Q: What does MACE-MPA-0 (machine-learned potential) give for CaLaGa4 in F-43m, #216?
A: The enthalpy of formation is -0.5 eV/atom.

Task: estimate the DFT-r2SCAN result for In2AlGaN2As2 in Pc, #7 (2 + 2 superlattice).
Answer: volumetric mass density 5.540 g cm⁻³, mean distance to the closest neighbouring atom 2.116 Å, a 6.148 Å, length of lattice vector b 7.533 Å, c 6.527 Å and lattice angle β of the conventional cell 90.02 degrees

Task: estimate the PBEsol+DMFT result for La2Rh2B2CN in P4mm, #99 (1 + 1 superlattice).
Answer: largest lasting magnetic moment of any d shell in the paramagnetic regime 0.059 μB, largest instantaneous d-electron local moment 1.219 μB and quasiparticle mass renormalization 1.043

Task: estimate the MN12-SX result for YPtPdIn in P6_3mc, #186.
Answer: calculated band gap 0.0 eV

Q: What does HLE17 give for Y4PdPtAl2 in Pmm2 (2 + 2 superlattice)?
A: The electronic density of states near the Fermi level (within about 0.4 eV) is 0.978 states/eV per atom.

Q: What does DFT-PBEsol give for zincblende ZnSe in F-43m, #216?
A: The longitudinal sound velocity v_l (polycrystalline) is 4.407 km s⁻¹, the transverse elastic wave velocity in the polycrystal is 2.321 km s⁻¹ and the Debye characteristic temperature from elastic data is 274.1 K.
In experiments on it, the longitudinal speed of sound is 4.27 km/s (298 K), the transverse speed of sound is 2.46 km/s and the Debye temperature is 273 K.

Q: What does PET-OMat-S (machine-learned potential) give for MgZrCo2Ni2 in Imm2 (1 + 1 superlattice)?
A: The bulk modulus K is 141 GPa.

Q: What does DFT-HSE06 give for Nb2C in P-3m1, #164?
A: The average volume per atom is 14 Å³ per atom.

Task: estimate the EAM (force field) result for Ti2TaWMo2Co2 in Pmm2, #25 (1 + 1 superlattice) (remark: doubtful: it relaxed to a cell whose proportions differ from the given one's by over 8%).
Answer: average volume per atom 15 Å³ per atom

Q: What does vdW-DF2 give for Ta5V5Cu2 in Pmmm (1 + 1 superlattice)?
A: The electronic density of states near the Fermi level (within about 0.4 eV) is 1.245 states/eV per atom.

Q: What does rSCAN give for PbS2 in Pnnm, #58?
A: The median photon energy of the optical transitions is 3.969 eV.

Task: estimate the DFT-r2SCAN result for HfIn3 in I4/mmm, #139.
Answer: electronic density of states near the Fermi level (within about 0.4 eV) 0.298 states/eV per atom

Q: What does PET-OMat-S (machine-learned potential) give for TiCo2Pt in P4/mmm?
A: The bulk modulus K is 187 GPa.

Task: estimate the DFT-PBEsol result for VMoB3 in Amm2, #38 (1 + 1 superlattice).
Answer: average volume per atom 9 Å³ per atom

Task: estimate the DFT-r2SCAN result for TiIr2Cu in P4/mmm, #123 (remark: doubtful: the average over energy may be far from the value at the Fermi level itself, and can even change the other way).
Answer: electronic density of states near the Fermi level (within about 0.4 eV) 0.706 states/eV per atom

Q: What does DFT-r2SCAN give for TiRh2 in C2/m, #12?
A: The calculated band gap is 0.0 eV.

Task: estimate the DFT-PBEsol result for ZnCd5Se2Te4 in P3m1.
Answer: hole effective mass m_h* harmonically averaged over directions 0.156 m_0

Task: estimate the DFT-HSE06 result for chalcopyrite-type CuPN2.
Answer: average volume per atom 10 Å³ per atom

Task: estimate the DFT-PBEsol result for ordered Hf0.5Ti0.5Ir in Pmma, #51 (2 + 2 superlattice).
Answer: enthalpy of formation -0.9 eV/atom

Task: estimate the DFT-PBEsol result for Rb2LaReN4 in I-4, #82.
Answer: enthalpy of formation -0.7 eV/atom

Task: estimate the SevenNet-0 (machine-learned potential) result for WCr5 in Cmmm, #65.
Answer: average volume per atom 12 Å³ per atom

Task: estimate the DFT-PBEsol result for FeNiGe2 in P6/mmm, #191 (1 + 1 superlattice).
Answer: net magnetic moment μ 0.3 μB per atom

Q: What does vdW-DF3-opt1 give for Sr2Ag4ZnGe3 in P-4m2, #115?
A: The electronic density of states near the Fermi level (within about 0.4 eV) is 0.449 states/eV per atom.

Q: What does PET-OMat-S (machine-learned potential) give for HfTiGe in P4/nbm, #125 (2 + 2 superlattice)?
A: The Voigt–Reuss–Hill shear modulus is 81.39 GPa, the E_VRH is 201.3 GPa, the polycrystalline Poisson's ratio ν (Hill average) is 0.237, the longitudinal sound velocity v_l (polycrystalline) is 5.067 km s⁻¹, the transverse elastic wave velocity in the polycrystal is 2.976 km s⁻¹ and the Debye characteristic temperature from elastic data is 374.7 K.